Simulation summary

r2SCAN+rVV10 run on free-standing (010) slab of monoclinic (P21/c) HfO2 with 3 cation layers, unpassivated (remark: this method missed its lab check; it may have no barrier to the lower form; only metastable) finished: interlayer relaxation between cation layers 1 and 2 relative to the bulk (numbered from the surface, averaged over both faces) = -0.3 %
r2SCAN+rVV10 run on a free-standing (001) film of 6 cation layers cut from monoclinic (P21/c) Hf0.5Zr0.5O2, Hf and Zr in alternate planes, with 1 × (O replaced by NH) on each face per 27 Å² cell (remark: not checked against measurements; sensitive to the arrangement of H) finished: percent change in the distance between cation planes 1 and 2 with respect to the bulk (counting from the side with the higher vacuum level) = 0.9 %, percent change in the distance between cation planes 2 and 3 with respect to the bulk (counting from the side with the higher vacuum level) = 1.3 %, percent change in the distance between cation planes 3 and 4 with respect to the bulk (counting from the side with the higher vacuum level) = 1.1 %, percent change in the distance between cation planes 4 and 5 with respect to the bulk (counting from the side with the higher vacuum level) = 1.3 %, percent change in the distance between cation planes 5 and 6 with respect to the bulk (counting from the side with the higher vacuum level) = 0.8 %
r2SCAN+rVV10 run on free-standing (001)-oriented anatase TiO2 film (I41/amd, 6 cation layers thick), 2×2 cell, with 1 × (3 O replaced by 2 N) on each face per 57 Å² cell (remark: not checked against measurements) finished: interlayer relaxation between cation layers 1 and 2 relative to the bulk (numbered from the surface, averaged over both faces) = -7.8 %, interlayer relaxation between cation layers 2 and 3 relative to the bulk (numbered from the surface, averaged over both faces) = 0.1 %, interlayer relaxation between cation layers 3 and 4 relative to the bulk (numbered from the surface, averaged over both faces) = 0.4 %
r2SCAN+rVV10 run on free-standing (001) slab of tetragonal (P42/nmc) ZrO2 with 2 cation layers, 2 oxygen per 26 Å² of each face exchanged for 2 fluorine apiece, indices for lattice parameters 3.6, 3.6 and 5.2 Å (remark: not checked against measurements; the film left that phase as it relaxed, and what it became depends on the search) finished: interlayer relaxation between cation layers 1 and 2 relative to the bulk (numbered from the surface, averaged over both faces) = 4.1 %
r2SCAN+rVV10 run on a free-standing (0001) film of 8 cation layers cut from α (corundum, R-3c) Al2O3, indexed on a 4.8 × 4.8 × 13.0 Å cell, with 1 × (O replaced by NH) on each face per 20 Å² cell (remark: not checked against measurements) finished: interlayer relaxation between cation layers 1 and 2 relative to the bulk (numbered from the surface, averaged over both faces) = -20.5 %, interlayer relaxation between cation layers 2 and 3 relative to the bulk (numbered from the surface, averaged over both faces) = 2.6 %, interlayer relaxation between cation layers 3 and 4 relative to the bulk (numbered from the surface, averaged over both faces) = 0.9 %, interlayer relaxation between cation layers 4 and 5 relative to the bulk (numbered from the surface, averaged over both faces) = -0.4 %